[LAK on r²SCAN geometries] indium gallium oxide (amorphous, 1 In per 2 Ga), O atom (bonded to 1 In and 2 Ga at 1.83 to 2.16 Å), defect-free, quenched sample 5 (remark: such values missed their lab check; a learned potential made the glass): oxygen-17 quadrupolar coupling C_Q = 4.42 MHz
[LAK on r²SCAN geometries] indium gallium oxide (amorphous, 1 In per 5 Ga), O atom (bonded to 1 In and 3 Ga; to 1 In and 2 Ga without the defect; 2.97 Å from the defect) at interstitial H (charge -1; as a hydroxyl; nearest metals Ga at 2.3 Å, Ga at 2.5 Å, Ga at 2.6 Å, Ga at 2.7 Å and Ga at 2.9 Å) (remark: such values missed their lab check; a learned potential made the glass; metals trap two of the electrons, and in HSE06 such forms are almost never as stable as charge +1; includes a lasting rearrangement of the glass): oxygen-17 quadrupolar coupling C_Q = 3.72 MHz
[r²SCAN with semicore states] amorphous InGaZnO_x (In/Ga/Zn molar ratio 1/2/1), O atom (bonded to 2 In and 1 Ga at 1.79 to 2.25 Å), defect-free, quenched sample 5 (remark: such values missed their lab check; a learned potential made the glass): oxygen-17 quadrupolar coupling C_Q = 4.74 MHz
[DFT-r2SCAN] amorphous Ga-Zn oxide (Ga:Zn = 5:1), O atom (bonded to 2 Ga and 1 Zn; 3.95 Å from the defect) at an O vacancy (charge +2; the missing O was bonded to 3 Ga; nearest metals Ga at 1.9 Å, Ga at 2.2 Å, Ga at 2.3 Å, Ga at 3.0 Å and Ga at 3.5 Å) (remark: such values missed their lab check; a learned potential made the glass): oxygen-17 quadrupolar coupling C_Q = 4.99 MHz, electric field gradient asymmetry parameter = 0.85
[LAK on r²SCAN geometries] indium zinc oxide (amorphous, 2 In per 1 Zn), O atom (neighbours Zn at 1.98 Å (which has 4 O), Zn at 2.00 Å (4 O), Zn at 2.16 Å (4 O), In at 2.20 Å (5 O); 1.61 Å from the defect) at an O vacancy (charge +2; the missing O was bonded to 1 In and 3 Zn; nearest metals Zn at 1.8 Å, Zn at 2.0 Å, In at 2.7 Å, Zn at 2.7 Å and In at 3.3 Å) (remark: such values missed their lab check; a learned potential made the glass): oxygen-17 quadrupolar coupling C_Q = -1.85 MHz, electric field gradient asymmetry parameter = 0.48
[LAK on r²SCAN geometries] amorphous Ga-Zn oxide (Ga:Zn = 1:5), O atom (bonded to 3 Zn; to 4 Zn without the defect; 2.97 Å from the defect) at an O vacancy holding one H (charge +1; as H on metal; the missing O was bonded to 5 Zn; nearest metals Zn at 1.9 Å, Zn at 2.3 Å, Zn at 2.3 Å, Zn at 2.4 Å and Zn at 2.7 Å) (remark: such values missed their lab check; a learned potential made the glass; the sign means little, as η is near 1): oxygen-17 quadrupolar coupling C_Q = -3.88 MHz
[LAK on r²SCAN geometries] indium zinc oxide (amorphous, 1 In per 2 Zn), O atom (bonded to 3 In and 1 Zn; 2.82 Å from the defect) at interstitial H (charge +1; as a hydroxyl; nearest metals Zn at 2.3 Å, Zn at 2.4 Å, In at 2.5 Å, Zn at 2.5 Å and Zn at 2.6 Å) (remark: such values missed their lab check; a learned potential made the glass): oxygen-17 quadrupolar coupling C_Q = -1.91 MHz
[LAK on r²SCAN geometries] amorphous In-Ga-Zn oxide (In:Ga:Zn = 2:1:2), O atom (bonded to 1 In, 1 Ga and 1 Zn; 2.99 Å from the defect) at interstitial H (charge +1; as a hydroxyl; nearest metals Zn at 2.5 Å, Zn at 2.5 Å, Ga at 2.5 Å, In at 2.7 Å and In at 3.2 Å) (remark: such values missed their lab check; a learned potential made the glass): oxygen-17 quadrupolar coupling C_Q = 3.73 MHz
[LAK on r²SCAN geometries] amorphous InGaZnO_x (In/Ga/Zn molar ratio 1/4/1), O atom (neighbours Ga at 1.84 Å (which has 4 O), Ga at 1.95 Å (5 O), Ga at 2.06 Å (5 O); 3.13 Å from the defect) at an O vacancy (charge 0; the missing O was bonded to 1 In, 1 Ga and 1 Zn; nearest metals Ga at 1.5 Å, In at 1.6 Å, Zn at 2.2 Å, Ga at 3.3 Å and Ga at 3.6 Å) (remark: such values missed their lab check; a learned potential made the glass): oxygen-17 quadrupolar coupling C_Q = 4.27 MHz, electric field gradient asymmetry parameter = 0.26
[LAK on r²SCAN geometries] amorphous InGaZnO_x (In/Ga/Zn molar ratio 10/1/1), O atom (bonded to 2 In and 1 Zn; to 3 In and 1 Zn without the defect; 3.90 Å from the defect) at an O vacancy holding one H (charge +1; as H on metal; the missing O was bonded to 3 In and 1 Zn; nearest metals In at 2.2 Å, In at 2.3 Å, Zn at 2.7 Å, In at 2.7 Å and Zn at 3.6 Å) (remark: such values missed their lab check; a learned potential made the glass): oxygen-17 quadrupolar coupling C_Q = 3.53 MHz
[DFT-r2SCAN] gallium zinc oxide (amorphous, 2 Ga per 1 Zn), O atom (bonded to 2 Ga and 1 Zn; 3.14 Å from the defect) at an O vacancy with one H 2.0 Å away (charge -1; as H on metal; the missing O was bonded to 2 Ga and 2 Zn; the metals nearest to the vacant site are Ga at 1.5 Å, Zn at 1.6 Å, Ga at 2.0 Å, Zn at 2.7 Å and Zn at 2.8 Å) (remark: such values missed their lab check; a learned potential made the glass; metals trap two of the electrons): oxygen-17 quadrupolar coupling C_Q = 3.53 MHz, electric field gradient asymmetry parameter = 0.74
[LAK on r²SCAN geometries] indium gallium oxide (amorphous, 2 In per 1 Ga), O atom (bonded to 2 In and 1 Ga at 1.88 to 2.15 Å), defect-free, quenched sample 5 (remark: such values missed their lab check; a learned potential made the glass): oxygen-17 quadrupolar coupling C_Q = 3.90 MHz
[DFT-r2SCAN] amorphous InGaZnO_x (In/Ga/Zn molar ratio 3/2/1), O atom (bonded to 2 In, 1 Ga and 1 Zn; 3.49 Å from the defect) at an O vacancy with one H 2.3 Å away (charge -1; as H on metal; the missing O was bonded to 2 In and 2 Ga; the metals nearest to the vacant site are In at 1.8 Å, Ga at 2.2 Å, In at 2.4 Å, Ga at 2.4 Å and In at 2.8 Å) (remark: such values missed their lab check; a learned potential made the glass; metals trap two of the electrons, and in HSE06 such forms are almost never as stable as charge +1; the sign means little, as η is near 1): oxygen-17 quadrupolar coupling C_Q = 2.22 MHz, electric field gradient asymmetry parameter = 0.93
[DFT-r2SCAN] indium zinc oxide (amorphous, 5 In per 1 Zn), O atom (bonded to 3 In and 1 Zn; to 2 In and 1 Zn without the defect; 3.65 Å from the defect) at an O vacancy (charge +2; the missing O was bonded to 3 In; nearest metals In at 2.2 Å, In at 2.4 Å, In at 2.7 Å, Zn at 2.9 Å and In at 3.4 Å) (remark: such values missed their lab check; a learned potential made the glass): oxygen-17 quadrupolar coupling C_Q = 3.54 MHz, electric field gradient asymmetry parameter = 0.66
[DFT-r2SCAN] amorphous InGaZnO_x (In/Ga/Zn molar ratio 5/1/3), O atom (neighbours Ga at 1.88 Å (which has 3 O), In at 2.05 Å (5 O), In at 2.18 Å (6 O); 2.96 Å from the defect) at an O vacancy (charge 0; the missing O was bonded to 1 In, 1 Ga and 1 Zn; nearest metals Ga at 1.4 Å, Zn at 1.6 Å, In at 2.1 Å, Zn at 3.3 Å and Zn at 3.4 Å) (remark: such values missed their lab check; a learned potential made the glass): oxygen-17 quadrupolar coupling C_Q = 5.02 MHz, electric field gradient asymmetry parameter = 0.48
[HSE06 on r²SCAN geometries] amorphous In-Ga-Zn oxide (In:Ga:Zn = 2:1:3), O atom (bonded to 1 Ga and 3 Zn; 3.02 Å from the defect) at an O vacancy holding one H (charge -1; as H on metal; the missing O was bonded to 2 In, 1 Ga and 1 Zn; nearest metals In at 2.0 Å, In at 2.2 Å, Zn at 2.5 Å, Ga at 3.0 Å and Zn at 3.1 Å) (remark: such values missed their lab check; a learned potential made the glass; metals trap two of the electrons, and in HSE06 such forms are almost never as stable as charge +1): oxygen-17 quadrupolar coupling C_Q = 4.30 MHz
[HSE06 on r²SCAN geometries] amorphous InGaZnO4 (cooled at 270 K/ps), O atom (bonded to 2 Ga and 1 Zn; 3.71 Å from the defect) at an O vacancy with one H 2.1 Å away (charge -1; as H on metal; the missing O was bonded to 1 Ga and 3 Zn; the metals nearest to the vacant site are Ga at 1.7 Å, Zn at 1.8 Å, Zn at 2.0 Å, Zn at 2.6 Å and Zn at 2.7 Å) (remark: such values missed their lab check; a learned potential made the glass; it may ionize in a larger cell; metals trap two of the electrons, and in HSE06 such forms are almost never as stable as charge +1; includes a lasting rearrangement of the glass): oxygen-17 quadrupolar coupling C_Q = 3.80 MHz
[LAK on r²SCAN geometries] amorphous InGaZnO_x (In/Ga/Zn molar ratio 1/1/2), O atom (bonded to 3 In and 1 Zn; 3.00 Å from the defect) at an O vacancy (charge +2; the missing O was bonded to 4 Zn; nearest metals Zn at 1.9 Å, Zn at 2.2 Å, Zn at 2.4 Å, Zn at 2.7 Å and Zn at 2.9 Å) (remark: such values missed their lab check; a learned potential made the glass): oxygen-17 quadrupolar coupling C_Q = 0.85 MHz
[HSE06 on r²SCAN geometries] gallium zinc oxide (amorphous, 1 Ga per 2 Zn), O atom (bonded to 1 Ga and 3 Zn; 3.98 Å from the defect) at an O vacancy holding one H (charge -1; as H on metal; the missing O was bonded to 1 Ga and 3 Zn; nearest metals Ga at 1.7 Å, Zn at 1.9 Å, Zn at 2.1 Å, Zn at 2.3 Å and Ga at 3.5 Å) (remark: such values missed their lab check; a learned potential made the glass; metals trap two of the electrons, and in HSE06 such forms are almost never as stable as charge +1): oxygen-17 quadrupolar coupling C_Q = -2.82 MHz
[LAK on r²SCAN geometries] amorphous InGaZnO_x (In/Ga/Zn molar ratio 1/3/2), O atom (bonded to 1 In and 2 Ga at 1.84 to 2.10 Å), defect-free, quenched sample 8 (remark: such values missed their lab check; a learned potential made the glass): oxygen-17 quadrupolar coupling C_Q = 5.13 MHz
[DFT-r2SCAN] amorphous InGaZnO_x (In/Ga/Zn molar ratio 1/3/6), O atom (neighbours Zn at 1.88 Å (which has 3 O), Ga at 1.94 Å (4 O), Zn at 2.04 Å (4 O), Zn at 2.22 Å (4 O); 2.75 Å from the defect) at an O vacancy (charge +2; the missing O was bonded to 4 Zn; nearest metals Zn at 2.1 Å, Zn at 2.6 Å, Zn at 2.8 Å, Zn at 2.9 Å and Ga at 3.5 Å) (remark: such values missed their lab check; a learned potential made the glass): oxygen-17 quadrupolar coupling C_Q = 1.81 MHz, electric field gradient asymmetry parameter = 0.81
[r²SCAN with semicore states] gallium zinc oxide (amorphous, 1 Ga per 1 Zn), O atom (bonded to 2 Ga and 1 Zn at 1.81 to 1.97 Å), defect-free, quenched sample 8 (remark: such values missed their lab check; a learned potential made the glass): oxygen-17 quadrupolar coupling C_Q = 4.90 MHz
[LAK on r²SCAN geometries] amorphous InGaZnO_x (In/Ga/Zn molar ratio 3/1/2), O atom (bonded to 3 In and 1 Ga; 3.86 Å from the defect) at an O vacancy (charge 0; the missing O was bonded to 1 In and 2 Zn; nearest metals Zn at 1.7 Å, Zn at 1.8 Å, In at 1.8 Å, In at 3.2 Å and Ga at 3.5 Å) (remark: such values missed their lab check; a learned potential made the glass): oxygen-17 quadrupolar coupling C_Q = -2.33 MHz
[LAK on r²SCAN geometries] indium gallium oxide (amorphous, 3 In per 1 Ga), O atom (bonded to 3 In; 2.91 Å from the defect) at an O vacancy holding one H (charge -1; as H on metal; the missing O was bonded to 3 In and 1 Ga; nearest metals Ga at 1.7 Å, In at 1.9 Å, In at 2.4 Å, In at 2.5 Å and In at 3.6 Å) (remark: such values missed their lab check; a learned potential made the glass; it may ionize in a larger cell; metals trap two of the electrons, and in HSE06 such forms are almost never as stable as charge +1): oxygen-17 quadrupolar coupling C_Q = 3.59 MHz
[DFT-r2SCAN] indium zinc oxide (amorphous, 1 In per 1 Zn), O atom (bonded to 2 In and 2 Zn; 3.30 Å from the defect) at an O vacancy with one H 4.1 Å away (charge -1; as H on metal; the missing O was bonded to 2 In and 2 Zn; the metals nearest to the vacant site are Zn at 1.6 Å, In at 1.8 Å, In at 2.5 Å, In at 3.1 Å and Zn at 3.3 Å) (remark: such values missed their lab check; a learned potential made the glass; metals trap two of the electrons, and in HSE06 such forms are almost never as stable as charge +1): oxygen-17 quadrupolar coupling C_Q = -2.13 MHz, electric field gradient asymmetry parameter = 0.45
[LAK on r²SCAN geometries] amorphous InGaZnO_x (In/Ga/Zn molar ratio 3/1/1), O atom (bonded to 1 In and 2 Ga; to 2 In and 2 Ga without the defect; 3.00 Å from the defect) at interstitial H (charge -1; as H on metal; nearest metals Zn at 1.6 Å, Ga at 1.8 Å, In at 3.1 Å, In at 3.3 Å and In at 3.3 Å) (remark: such values missed their lab check; a learned potential made the glass; usually not the lowest form at this charge): oxygen-17 quadrupolar coupling C_Q = 5.29 MHz
[HSE06 on r²SCAN geometries] amorphous Ga2O3, O atom (bonded to 3 Ga; 2.80 Å from the defect) at an O vacancy holding one H (charge -1; as H on metal; the missing O was bonded to 3 Ga; nearest metals Ga at 1.4 Å, Ga at 1.5 Å, Ga at 2.6 Å, Ga at 2.8 Å and Ga at 3.4 Å) (remark: such values missed their lab check; a learned potential made the glass; the structure isn't a minimum in HSE06; metals trap two of the electrons): oxygen-17 quadrupolar coupling C_Q = 6.90 MHz
[LAK on r²SCAN geometries] amorphous In-Ga-Zn oxide (In:Ga:Zn = 2:3:1), O atom (bonded to 2 In and 1 Ga; to 2 In, 1 Ga and 1 Zn without the defect; 3.37 Å from the defect) at interstitial H (charge +1; as a hydroxyl; nearest metals Ga at 2.6 Å, Zn at 2.6 Å, In at 2.7 Å, In at 2.7 Å and In at 2.7 Å) (remark: such values missed their lab check; a learned potential made the glass; the structure isn't a minimum in HSE06; includes a lasting rearrangement of the glass): oxygen-17 quadrupolar coupling C_Q = 3.08 MHz